Computed values

## epsilon-Ti2N (P42/mnm), +1.5% uniaxial strain along [100]
MACE-MPA-0 (machine-learned potential) results
lowest optical-branch frequency at the BZ center (negative for an imaginary mode): 95.01 cm-1

## trigonal Hf1 S1 Se1 (P3m1, No. 156), -3.6% biaxial strain in the (0001) plane
rev-vdW-DF2 results
lowest optical-branch frequency at the BZ center (negative for an imaginary mode): 103.0 cm-1

## Ga2PAs (P3m1), +3% shear strain between [11-20] and [1-100]
GGA-PBEsol results
lowest optical-branch frequency at the BZ center (negative for an imaginary mode): 62.64 cm-1

## tetragonal ordered Zr₀.₅Ti₀.₅O₂ (I4₁/a, No. 88)
GGA-PBEsol results
lowest optical-branch frequency at the BZ center (negative for an imaginary mode): 123.9 cm-1
⟨ε∞⟩: 6.093
polarization-averaged long-wavelength refractive index: 2.468
birefringence (ne − no): -0.197
experimental value: Zr0.5Ti0.5O2 (Pbcn): refractive index 2.2 (film, at 500 nm)

## orthorhombic Nb1 O6 Sb2 (Pbca, No. 61)
SevenNet-l3i5 (machine-learned potential) results
lowest optical-branch frequency at the BZ center (negative for an imaginary mode): -219.0 cm-1

## orthorhombic Al1 Ga1 In1 N3 (Imm2, No. 44)
MACE-MPA-0 (machine-learned potential) results
lowest optical-branch frequency at the BZ center (negative for an imaginary mode): 124.6 cm-1

## monoclinic Ca1 Cl5 Ti1 (C2/c, No. 15)
PET-OMat-S (machine-learned potential) results
lowest optical-branch frequency at the BZ center (negative for an imaginary mode): -54.41 cm-1

## InAsNi2O6 (R3), on the lattice of InSbNi2O6
GGA-PBEsol results
lowest optical-branch frequency at the BZ center (negative for an imaginary mode): 132.7 cm-1

## monoclinic Ge1 Hf1 O6 Si1 (P2, No. 3)
GGA-PBEsol results
lowest optical-branch frequency at the BZ center (negative for an imaginary mode): -79.26 cm-1

## hexagonal ordered GaTe₀.₅Se₀.₅ (P6̄m2, No. 187), at 3 GPa
r2SCAN+D3(BJ) results
lowest optical-branch frequency at the BZ center (negative for an imaginary mode): 29.69 cm-1

## PbZnTe2 (R3m)
GGA-PBE results
lowest optical-branch frequency at the BZ center (negative for an imaginary mode): 22.03 cm-1

## trigonal Co1 Na2 Ni1 O4 (P3̄m1, No. 164)
CHGNet 0.3.0 (machine-learned potential) results
lowest optical-branch frequency at the BZ center (negative for an imaginary mode): -127.2 cm-1

## NbMo (Cmmm)
PET-OMat-S (machine-learned potential) results
lowest optical-branch frequency at the BZ center (negative for an imaginary mode): 181.3 cm-1

## tetragonal Al1 Ga1 Se4 Zn1 (I4̄, No. 82), at 0.5 GPa
r²SCAN results
lowest optical-branch frequency at the BZ center (negative for an imaginary mode): 83.05 cm-1
⟨ε∞⟩: 6.179
polarization-averaged long-wavelength refractive index: 2.486
birefringence (ne − no): 0.029

## monoclinic ordered HfS₁.₂₅Te₀.₂₅Se₀.₅ (Cm, No. 8)
PET-OMat-S (machine-learned potential) results
lowest optical-branch frequency at the BZ center (negative for an imaginary mode): 45.52 cm-1

## tetragonal PbTiO₃
GGA-PBE results
lowest optical-branch frequency at the BZ center (negative for an imaginary mode): 94.91 cm-1
⟨ε∞⟩: 6.148
polarization-averaged long-wavelength refractive index: 2.480
experimental value: electronic permittivity 7 (300 K), refractive index 2.668 (ceramic, at 633 nm)

## Hf3ZrN2 (Amm2)
PET-OMat-S (machine-learned potential) results
lowest optical-branch frequency at the BZ center (negative for an imaginary mode): 45.19 cm-1

## CuSbS2 (Amm2)
PET-OMAD-S (machine-learned potential) results
lowest optical-branch frequency at the BZ center (negative for an imaginary mode): -79.50 cm-1

## GeSi2O6 (C2), +2% uniaxial strain along [001]
GGA-PBE results
lowest optical-branch frequency at the BZ center (negative for an imaginary mode): 113.1 cm-1

## rutile TiO2 (P42/mnm), +0.5% biaxial strain in the (001) plane
GGA-PBEsol results
remark: doubtful: two programs disagree under PBEsol
lowest optical-branch frequency at the BZ center (negative for an imaginary mode): 42.45 cm-1

## C15 SrRh₂
r²SCAN results
lowest optical-branch frequency at the BZ center (negative for an imaginary mode): 78.43 cm-1

## rhombohedral ordered PbSe₀.₅Te₀.₅ (R3̄m, No. 166)
GFN1-xTB (tight binding) results
lowest optical-branch frequency at the BZ center (negative for an imaginary mode): -41.36 cm-1

## TlGaSSe, sheet
GGA-PBEsol results
lowest optical-branch frequency at the BZ center (negative for an imaginary mode): 39.91 cm-1

## tetragonal Au1 S2 Sb1 (P4mm, No. 99), +1.2% uniaxial strain along [110]
PBE+D3(BJ) results
lowest optical-branch frequency at the BZ center (negative for an imaginary mode): 57.77 cm-1

## trigonal Ge1 Ta1 W1 (P3m1, No. 156)
PET-OMAD-S (machine-learned potential) results
lowest optical-branch frequency at the BZ center (negative for an imaginary mode): 58.37 cm-1

## hexagonal Ag1 As1 Ca1 (P6̄2m, No. 189), +1.6% biaxial strain in the (0001) plane, other dimensions held
PBE+D3(BJ) results
lowest optical-branch frequency at the BZ center (negative for an imaginary mode): 73.92 cm-1

## Bi2 Te3, two-dimensional crystal, +2.25% biaxial strain in its plane
r²SCAN results
lowest optical-branch frequency at the BZ center (negative for an imaginary mode): 35.04 cm-1

## orthorhombic C2 Ta1 Ti1 (Pmmn, No. 59), +1.5% shear strain between [001] and [100]
PET-MAD-S 1.6 (machine-learned potential) results
lowest optical-branch frequency at the BZ center (negative for an imaginary mode): 105.2 cm-1

## rhombohedral Ga3 P4 Sb1 (R3m, No. 160)
GFN1-xTB (tight binding) results
lowest optical-branch frequency at the BZ center (negative for an imaginary mode): -29.42 cm-1

## cubic Ag1 Ba2 Sb1 (Fm3̄m, No. 225), +3.38% shear strain between [110] and [001]
AM05 results
lowest optical-branch frequency at the BZ center (negative for an imaginary mode): 48.78 cm-1

## Li2MnV3O8 (P63mc)
MACE-MPA-0 (machine-learned potential) results
lowest optical-branch frequency at the BZ center (negative for an imaginary mode): -331.4 cm-1

## luzonite Al₀.₂₅Ga₀.₇₅As
PET-OMat-S (machine-learned potential) results
lowest optical-branch frequency at the BZ center (negative for an imaginary mode): 73.17 cm-1